DFT results

HSE06 predicts that Zn-site Ca paired with a Zn vacancy in wurtzite zinc oxide (P6₃mc) (in the lowest-energy configuration along its migration path) (remark: a rival form or path lies close; not checked against measurements) has a relaxation volume for q = -2, EF at the VBM of 8.1 Å^3 and a relaxation volume in charge state -2 with the Fermi level at the conduction band minimum of 2.9 Å^3. r2SCAN+rVV10 gives aniline adsorbed on bare Si0.5Ge0.5(100), with buckled dimers (p(2×2)) (coverage 0.82 per nm², intact) (remark: this method missed its lab check; one random arrangement of the alloy) an Ead (negative values indicate attraction to the surface) of -1.60 eV. RPBE gives the Σ3 (111) symmetric tilt grain boundary about the [1-10] axis in CsCl-type NiAl, with Cl substituting for Al (with 1.76 solute atoms per square nanometre) (remark: not checked against measurements) an energy of segregation from the same kind of site in bulk NiAl to the most stable site (negative if bound) of -0.87 eV. HSE06 gives an O vacancy near the SiO₂/Si₃N₄ interface (distance to interface 2 = 4.1 Å, in a-SiO₂, Si coordination number 2) (remark: one site in one model; not converged with the cell's size; this method missed its lab check; includes rebonding) a configuration coordinate displacement ΔQ for the +1/-1 transition of 8.0 amu^½ Å. ωB97M-V/SMD//B3LYP-D4 predicts that the aqueous cleavage of the Si-O bond of Si(CH2SiH3)(OH)2-OSiH3 (a cluster model of a low-k film or a silane's monolayer) by HF with H3O⁺ (with 3 extra water molecules treated explicitly, 1 mol L⁻¹ preassembled etchant, via an associative pathway) (remark: this method missed its lab check) has an electronic energy ΔE of the prereaction complex referenced to the free reactants of -43.5 kJ/mol, an Eel(TS1) − Eel(separated reactants) for Si–F bond formation with 3 H transfers of 1.3 kJ/mol, a ΔE_elec of the first intermediate (adduct) vs. separated reactants of -43.7 kJ/mol, a second-step (H transfer) transition-state electronic energy relative to the reactants at infinite separation of -41.2 kJ/mol, an electronic energy of the adduct intermediate IM2 with respect to the separated reactants of -56.6 kJ/mol and an electronic energy of TS3 (H transfer) relative to the separated reactants of -19.3 kJ/mol. DD-RSH-CAM predicts that P on Ga's site in zinc-blende GaSb (F-43m) has a shortest P–Sb bond length, q = +2 of 2.61 Å, a P displacement from the ideal lattice site, charge state +2 of 0.02 Å, a shortest P–Sb bond length, q = +1 of 2.61 Å and a P displacement from the ideal lattice site, charge state +1 of 0.05 Å. r2SCAN-D4//ωB97X-D3(BJ) gives the gas-phase ion-pair formation e⁻ + Me2SO2 → CH3SO2CH2⁺ (rearranged) + H⁻ + e⁻ (parent molecule: dimethyl sulfone) (remark: not checked against measurements) a 0 K thermochemical threshold energy of 11.15 eV. RPBE on r2SCAN geometries gives glide on (101̄0) with slip vector 1/3[1̄21̄0] in Ti (titanium) (P6₃/mmc) (biaxially stretched by 2% in the plane) (remark: not checked against measurements) a γ_usf, relaxed parallel as well as perpendicular to the slip plane of 345 mJ/m². LDA gives perovskite BaTiO₃ with 2 Al substituting for Ti and 1 O vacancy per 8 formula units (lowest-energy configuration found, zero stress, space group P4mm, pseudocubic axes with a ≤ b ≤ c) (remark: the same calculation in r2SCAN+rVV10 missed its lab check; the cell is polar, so this may be a frozen ferroelectric's response) a frequency of the soft mode polarized along a of 135 cm⁻¹, a soft phonon frequency for polarization along b of 135 cm⁻¹, a wavenumber of the soft transverse optical phonon polarised along c of 177 cm⁻¹, a proportion of the ionic dielectric response along a arising from the soft phonon of 0.67, a soft-mode dielectric strength normalised to the sum over all polar phonons (E ∥ b) of 0.67 and a ratio of the soft-mode dielectric strength to the ionic permittivity along c of 0.30. r2SCAN+rVV10 predicts that t-phase ZrO₂ (P42/nmc) with 12.5% Sb (cation-site basis) and 3.12% compensating O vacancies (O-site basis) (fully relaxed Zr₂₈Sb₄O₆₂ supercell, one special quasi-random structure) (remark: the tetragonal cell is distorted, and is tetragonal only on average) has a ρ of 6.101 g/cm3 and an effective phonon frequency of the polar modes of 242 cm⁻¹. ωB97M-V/SMD//B3LYP-D4 predicts that the aqueous cleavage of the Si-O bond of SiF3-OPO(OH)2 (a cluster model of phosphosilicate glass) by HF with H3O⁺ (with 3 extra water molecules treated explicitly, 1 mol L⁻¹ preassembled etchant, via an associative pathway) (remark: this method missed its lab check) has an electronic energy ΔE of the prereaction complex referenced to the free reactants of -62.5 kJ/mol, an electronic energy change from the isolated reactants to the first TS (silicon–fluorine bond formation and hydrogen transfer) of -52.7 kJ/mol, a ΔE_elec of the first intermediate (adduct) vs. separated reactants of -103.8 kJ/mol, a ΔEel(TS2, Si–O formation) vs. separated reactants of -98.8 kJ/mol, an electronic energy of the adduct intermediate IM2 with respect to the separated reactants of -124.3 kJ/mol and an electronic energy of the silicon–oxygen bond cleavage transition state (TS3) referenced to the infinitely separated reactants of -89.9 kJ/mol. r2SCAN+rVV10 predicts that AlH3(NMe3) adsorbed on α-cristobalite SiO2(101) with 4.9 single silanols per nm² (coverage 0.61 per nm², intact) has a deformation energy of the surface of 0.29 eV, an adsorbate strain energy (distortion/interaction analysis) of 0.04 eV, an interaction energy of the deformed adsorbate and surface of -1.20 eV and a nonlocal dispersion contribution to the adsorption energy of -0.26 eV. ωB97X-D3(BJ) gives the gas-phase ligand exchange Si(CH3)3(N(CH3)2) + SiH2Cl2 → SiCl(CH3)2(N(CH3)2) + SiH2ClCH3 a ΔS_rxn at 298 K and 1 bar of 2.5 J/(mol K) and a vibrational zero-point term in ΔrH of 1.4 kJ/mol. r²SCAN predicts that a N vacancy paired with the H interstitial in hexagonal gallium nitride (trigonal C_3v center, charge q = +2) (remark: the H fills the vacancy) has an average H–Ga bond length (3 bonds of the defect H, 72-site supercell, single k-point) of 2.082 Å and a total magnetic moment (spin contribution) of 0 μB. r2SCAN+rVV10 predicts that an adatom of Na on free-standing monolayer 2H-MoSe2 (remark: depends on the cell's size; a carrier spreads over the cell; such values missed their lab check) has a (+/0) thermodynamic transition level above the valence band edge of 1.21 eV, a (+/0) thermodynamic transition level below the conduction band edge of 0.36 eV and an ε(+1/0) − E_vac of -4.37 eV. r²SCAN gives an O atom (bonded to 2 In and 1 Ga; to 2 In and 2 Ga without the defect; 2.57 Å from the defect) at an O vacancy holding one H (charge -1; as H on metal; the missing O was bonded to 3 In and 1 Ga; nearest metals In at 2.1 Å, Ga at 2.2 Å, In at 2.5 Å, In at 2.7 Å and In at 3.7 Å) in a-InGaO (In:Ga = 3:1) (remark: such values missed their lab check; a learned potential made the glass; it may ionize in a larger cell; metals trap two of the electrons, and in HSE06 such forms are almost never as stable as charge +1) a nuclear quadrupole coupling constant C_Q of ¹⁷O of 5.47 MHz and an asymmetry parameter of the nuclear quadrupole interaction of 0.41.